DFT results

Compound, Space group, Theory, Remark, E_f [eV per atom]
Ti2NbIn, Cmcm, PBEsol, -, -0.2
Ir-Al compound Ir₃Al₄, R3̄m, r2SCAN, -, -0.9
WRuB4, P-6m2, r2SCAN, -, -0.3
calcium mercury bromide (Ca₂HgBr₆), C2/m, HSE06+D3(BJ), doubtful: it includes the strain energy of another functional's geometry, -1.9
Hf-Ta-Al compound HfTa₂Al₂, P4/mbm, r2SCAN+SOC, doubtful: it includes the strain energy of another functional's geometry, -0.3
zirconium gallium carbide (Zr₃GaC), Cmcm, SevenNet-l3i5 (machine-learned potential), -, -0.7
La-Y compound La₃Y₂, R3̄m, PET-OMAD-S (machine-learned potential), -, 0.1
gold cobalt fluoride (AuCoF₆), P1̄, r2SCAN, doubtful: it includes the strain energy of another functional's geometry, -1.6
zirconium cobalt germanide (Zr₂CoGe₂), C2/m, HSE06, -, -0.7
In4AlGaP2Bi4, C222, SevenNet-l3i5 (machine-learned potential), -, 0.0
Ir5CuAl4, P4/mmm, r2SCAN+rVV10, doubtful: it includes the strain energy of another functional's geometry, -0.8
Fe-Co-Ni compound Fe₂CoNi₃, P3̄m1, r2SCAN-L, doubtful: it includes the strain energy of another functional's geometry, 0.0
potassium sodium palladium sulfide (KNaPdS₂), Cmc2₁, r2SCAN+D3(BJ)+SOC, doubtful: it includes the strain energy of another functional's geometry, -1.1
Bi₃GaS₃Te₂Se, Pm, MACE-MPA-0 (machine-learned potential), doubtful: it includes the strain energy of another functional's geometry, -0.3
Hf2S3Te, Pm, r2SCAN+rVV10, doubtful: it includes the strain energy of another functional's geometry, -1.6
Hf-Sc-Ru-In compound HfSc₅Ru₈In₂, P2/m, r2SCAN+SOC, doubtful: it includes the strain energy of another functional's geometry, -0.5
ordered In₀.₄Al₀.₆P₀.₈As₀.₂, Imm2, r2SCAN, -, -0.6
Na₂AlScTeSe₃, C2/m, vdW-DF2, doubtful: it includes the strain energy of another functional's geometry, -1.2
Cs2K2HgSb2, R-3m, PET-OMAD-S (machine-learned potential), -, -0.5
La-Au-Al-Ga compound La₃Au₃AlGa₅, Cm, PBEsol, -, -0.7
ordered Sc₀.₂In₀.₆Ga₀.₂N, Imm2, r2SCAN, -, -0.5
lanthanum silver fluoride (LaAgF₄), P4/mmm, PBEsol, -, -3.0
Ca-Sc-Cu compound Ca₂ScCu₉, C2/m, MACE-MPA-0 (machine-learned potential), -, -0.1
Ti-Pt-Al compound TiPt₂Al, P4/mmm, r2SCAN, -, -1.0
Ti-Au compound TiAu₉, C2/m, r2SCAN, -, -0.1
palladium tin telluride (Pd₆SnTe₂), P6̄2m, r2SCAN, doubtful: it includes the strain energy of another functional's geometry, -0.3
VCo3Se4, P-43m, LDA, doubtful: it includes the strain energy of another functional's geometry, -0.4
ordered Hf₀.₅Ti₀.₅As₀.₅P₀.₅, P3̄m1, HSE06, doubtful: it includes the strain energy of another functional's geometry, -1.3
palladium nickel antimonide (Pd₂NiSb₆), P3̄1m, HSE06, doubtful: it includes the strain energy of another functional's geometry, -0.3
rubidium bismuth fluoride (RbBiF₆), R3̄, PBEsol, -, -2.2
scandium hafnium germanide (ScHfGe₄), Amm2, vdW-DF3-opt2, doubtful: it includes the strain energy of another functional's geometry, -0.6
Zr2VSe6, R-3, rVV10, -, -1.0